Simulation summary

Q: What does DFT (r2SCAN) give for the (10$\bar{1}$2) surface of Au$_{4}$CaSr [No. 191] (outermost layer Au, subsurface Au and SrCa)?
A: The work function is 3.4 eV.

Task: estimate the DFT (r2SCAN) result for the (001) surface of Fe$_{4}$MnB$_{2}$P [No. 140] (outermost layer 2 Fe, subsurface MnB$_{2}$).
Answer: work function 4.1 eV

Q: What does r2SCAN+rVV10 give for the (100) surface of La$_{6}$Ge$_{2}$Te$_{3}$Se [No. 12] (outermost layer LaGeTe, subsurface La)?
A: The work function is 3.2 eV.

Q: What does DFT (r2SCAN) give for the (101) surface of Sc4CSb2 [I4/mmm] (ending in Sc over ScC)?
A: The work function is 3.1 eV.

Q: What does DFT (r2SCAN) give for the (100) surface of Sr2Au3InGe4 [P-4m2] (ending in SrAu2Ge2 over SrAuInGe2)?
A: The work function is 3.9 eV.

Task: estimate the DFT (r2SCAN) result for the (001) surface of Hf5Si4 [P41212] (ending in Hf over Hf and Si).
Answer: work function 3.4 eV

Q: What does DFT (r2SCAN) give for the (111) surface of C15 Cr$_{2}$Hf (outermost layer 3 Cr, subsurface Hf)?
A: The work function is 4.1 eV.

Q: What does DFT (r2SCAN) give for a SmIr3B2(10-11) slab [P6/mmm, No. 191] (top layer B, then SmIr2)?
A: The work function is 3.8 eV.